NaPbFe₂O₆ [P1]
functional: r2SCAN
remark: the magnetic order is undecided
largest atomic moment: 3.60 μB
magnetisation: 0.00 T